Simulation summary

LAK on r2SCAN geometries gives an O atom (bonded to 2 In and 1 Ga; to 3 In and 1 Ga without the defect; 2.52 Å from the defect) at an O vacancy (charge +2; the missing O was bonded to 3 In; nearest metals In at 2.3 Å, In at 2.6 Å, Ga at 2.9 Å, In at 3.3 Å and Ga at 3.4 Å) in amorphous In-Ga oxide (In:Ga = 2:1) (remark: such values missed their lab check; a learned potential made the glass) a ¹⁷O NMR quadrupolar coupling parameter C_Q of 5.04 MHz.
LAK on r2SCAN geometries predicts that an O atom (bonded to 3 In; to 4 In without the defect; 3.47 Å from the defect) at an O vacancy holding two H (charge +2; as one H on metal and a hydroxyl; the missing O was bonded to 2 In and 1 Ga; nearest metals Ga at 1.8 Å, In at 2.0 Å, In at 2.3 Å, In at 3.2 Å and In at 3.5 Å) in In-Ga-Zn oxide (amorphous, 10:1:1 metal atomic ratio) (remark: such values missed their lab check; a learned potential made the glass) has a ¹⁷O NMR quadrupolar coupling parameter C_Q of 2.08 MHz.
LAK on r2SCAN geometries gives an O atom (bonded to 2 In and 1 Zn; 3.68 Å from the defect) at interstitial H (charge -1; as a hydroxyl; nearest metals Zn at 2.3 Å, Zn at 2.5 Å, Zn at 2.7 Å, In at 2.7 Å and In at 2.7 Å) in amorphous InZnO_x (In/Zn = 1/3) (remark: such values missed their lab check; a learned potential made the glass; it may ionize in a larger cell; metals trap two of the electrons, and in HSE06 such forms are almost never as stable as charge +1) a ¹⁷O NMR quadrupolar coupling parameter C_Q of 3.63 MHz.
r²SCAN gives an O atom (bonded to 3 In and 1 Ga; to 2 In and 1 Ga without the defect; 3.58 Å from the defect) at an O vacancy with one H 3.4 Å away (charge -1; as H on metal; the missing O was bonded to 3 In and 1 Ga; the metals nearest to the vacant site are In at 1.5 Å, In at 2.0 Å, Ga at 2.2 Å, In at 3.3 Å and Ga at 3.6 Å) in amorphous InGaO_x (In/Ga = 1/1) (remark: such values missed their lab check; a learned potential made the glass; metals trap two of the electrons, and in HSE06 such forms are almost never as stable as charge +1) a ¹⁷O NMR quadrupolar coupling parameter C_Q of 2.52 MHz and a quadrupole asymmetry parameter η of 0.55.
LAK on r2SCAN geometries gives an O atom (neighbours Zn at 1.85 Å (which has 4 O), Zn at 1.91 Å (4 O), Zn at 1.94 Å (4 O); 3.01 Å from the defect) at an O vacancy holding one H (charge -1; as H on metal; the missing O was bonded to 2 In, 1 Ga and 1 Zn; nearest metals In at 2.0 Å, In at 2.2 Å, Zn at 2.5 Å, Ga at 3.0 Å and Zn at 3.1 Å) in In-Ga-Zn oxide (amorphous, 2:1:3 metal atomic ratio) (remark: such values missed their lab check; a learned potential made the glass; metals trap two of the electrons, and in HSE06 such forms are almost never as stable as charge +1) a ¹⁷O NMR quadrupolar coupling parameter C_Q of 5.48 MHz and a quadrupole asymmetry parameter η of 0.28.
r2SCAN with semicore states gives an O atom (bonded to 1 In and 2 Ga at 1.83 to 2.27 Å) in In-Ga-Zn oxide (amorphous, 1:4:1 metal atomic ratio) (pristine structure from quench run 5) (remark: such values missed their lab check; a learned potential made the glass) a ¹⁷O NMR quadrupolar coupling parameter C_Q of 5.45 MHz.
r²SCAN predicts that an O atom (bonded to 1 In and 2 Ga; 3.73 Å from the defect) at interstitial H (charge +1; as a hydroxyl; nearest metals Ga at 2.4 Å, Ga at 2.6 Å, Ga at 2.9 Å, Ga at 2.9 Å and In at 3.1 Å) in amorphous InGaO_x (In/Ga = 1/5) (remark: such values missed their lab check; a learned potential made the glass; includes a lasting rearrangement of the glass) has a ¹⁷O NMR quadrupolar coupling parameter C_Q of -4.29 MHz and a quadrupole asymmetry parameter η of 0.59.
r²SCAN predicts that an O atom (neighbours In at 2.13 Å (which has 5 O), In at 2.17 Å (6 O), In at 2.33 Å (4 O), In at 2.33 Å (6 O); 2.11 Å from the defect) at an O vacancy holding one H (charge -1; as H on metal; the missing O was bonded to 3 In and 1 Ga; nearest metals In at 1.9 Å, In at 2.0 Å, Ga at 2.1 Å, In at 2.7 Å and Ga at 3.7 Å) in amorphous InGaO_x (In/Ga = 3/1) (remark: such values missed their lab check; a learned potential made the glass; it may ionize in a larger cell; metals trap two of the electrons, and in HSE06 such forms are almost never as stable as charge +1; the sign means little, as η is near 1) has a ¹⁷O NMR quadrupolar coupling parameter C_Q of -1.63 MHz and a quadrupole asymmetry parameter η of 0.99.
r²SCAN gives an O atom (bonded to 1 In, 1 Ga and 1 Zn; 2.99 Å from the defect) at an O vacancy holding two H (charge 0; as two H on metals; the missing O was bonded to 1 Ga and 3 Zn; nearest metals Ga at 1.6 Å, Zn at 2.1 Å, Zn at 2.2 Å, Zn at 2.7 Å and Zn at 3.4 Å) in In-Ga-Zn oxide (amorphous, 1:3:6 metal atomic ratio) (remark: such values missed their lab check; a learned potential made the glass) a ¹⁷O NMR quadrupolar coupling parameter C_Q of 4.83 MHz and a quadrupole asymmetry parameter η of 0.16.
HSE06 on r2SCAN geometries predicts that an O atom (bonded to 2 In and 2 Zn; 3.82 Å from the defect) at interstitial H (charge +1; as a hydroxyl; nearest metals Ga at 2.4 Å, Ga at 2.5 Å, Ga at 2.5 Å, Zn at 2.6 Å and In at 3.1 Å) in In-Ga-Zn oxide (amorphous, 1:3:2 metal atomic ratio) (remark: such values missed their lab check; a learned potential made the glass) has a ¹⁷O NMR quadrupolar coupling parameter C_Q of -2.25 MHz.
HSE06 on r2SCAN geometries predicts that an O atom (bonded to 4 Zn; 3.28 Å from the defect) at interstitial H (charge -1; as a hydroxyl; nearest metals Zn at 2.0 Å, Zn at 2.3 Å, Zn at 2.5 Å, Zn at 2.5 Å and Zn at 2.8 Å) in amorphous InZnO_x (In/Zn = 1/5) (remark: such values missed their lab check; a learned potential made the glass; it may ionize in a larger cell; metals trap two of the electrons, and in HSE06 such forms are almost never as stable as charge +1) has a ¹⁷O NMR quadrupolar coupling parameter C_Q of 2.95 MHz.
LAK on r2SCAN geometries predicts that an O atom (bonded to 3 In and 1 Zn at 1.97 to 2.36 Å) in amorphous InZnO_x (In/Zn = 5/1) (pristine structure from quench run 6) (remark: such values missed their lab check; a learned potential made the glass) has a ¹⁷O NMR quadrupolar coupling parameter C_Q of 3.95 MHz.
r²SCAN gives an O atom (bonded to 2 Ga; 2.21 Å from the defect) at an O vacancy (charge +2; the missing O was bonded to 2 Ga and 1 Zn; nearest metals Zn at 2.2 Å, Ga at 2.7 Å, Ga at 3.3 Å, Ga at 3.5 Å and Zn at 3.5 Å) in amorphous Ga-Zn oxide (Ga:Zn = 2:1) (remark: such values missed their lab check; a learned potential made the glass) a ¹⁷O NMR quadrupolar coupling parameter C_Q of 4.75 MHz and a quadrupole asymmetry parameter η of 0.52.
LAK on r2SCAN geometries predicts that an O atom (bonded to 2 In and 1 Zn at 1.96 to 2.08 Å) in In-Ga-Zn oxide (amorphous, 2:3:1 metal atomic ratio) (pristine structure from quench run 7) (remark: such values missed their lab check; a learned potential made the glass) has a ¹⁷O NMR quadrupolar coupling parameter C_Q of 4.49 MHz.
HSE06 on r2SCAN geometries predicts that an O atom (bonded to 3 In and 1 Zn; 2.93 Å from the defect) at an O vacancy (charge +2; the missing O was bonded to 3 In; nearest metals In at 2.1 Å, In at 2.3 Å, In at 2.4 Å, In at 3.0 Å and In at 3.2 Å) in In-Ga-Zn oxide (amorphous, 5:1:6 metal atomic ratio) (remark: such values missed their lab check; a learned potential made the glass) has a ¹⁷O NMR quadrupolar coupling parameter C_Q of -2.15 MHz.
r²SCAN predicts that an O atom (bonded to 3 Ga; 3.65 Å from the defect) at interstitial H (charge -1; as a hydroxyl; nearest metals Ga at 2.5 Å, Ga at 2.5 Å, Ga at 2.7 Å, Ga at 2.9 Å and Ga at 3.1 Å) in Ga2O3 (amorphous) (remark: such values missed their lab check; a learned potential made the glass; metals trap two of the electrons) has a ¹⁷O NMR quadrupolar coupling parameter C_Q of 6.32 MHz and a quadrupole asymmetry parameter η of 0.23.